First-principles data

Within PET-OMat-S (machine-learned potential), ordered BiTa₀.₅Nb₁.₅Ge₂Sb [I4mm] is found to have a transverse speed of sound in a polycrystal of 2.649 km/s and an elastic Debye temperature of 322.0 K.

ordered Li₂Zr₀.₅Ti₀.₅O₃ [C2] was studied in PBEsol, where its transverse speed of sound in a polycrystal equals 4.449 km/s and its elastic Debye temperature equals 699.8 K.

K8Se3S [Pm-3m] was studied in PET-OMat-S+D3(BJ) (machine-learned potential), where its transverse speed of sound in a polycrystal equals 1.759 km/s and its elastic Debye temperature equals 177.9 K.

Sr6N2BiSb [Fm-3m] was studied in PET-OMAD-S (machine-learned potential), where its transverse speed of sound in a polycrystal equals 2.850 km/s and its elastic Debye temperature equals 310.0 K.